Calculated properties

According to PBE0@PBE, a 2D sheet of In5GaSe6 (biaxially strained in plane by +0.75%) has an electron affinity of 4.0 eV. According to r2SCAN meta-GGA, Cd2SSe (P-6m2, No. 187) has a lowest optical phonon at the zone centre (negative if imaginary) of 57.09 cm⁻¹. At the SevenNet-0 (machine-learned potential) level, TiHf3C3N (R3m, No. 160) (remark: without LO-TO splitting) shows a highest zone-center phonon frequency of 672 cm⁻¹. At the DFT (PBEsol) level, Pb3Zn2SeTe4 (C2/m, No. 12) shows a theoretical band gap of 0.0 eV.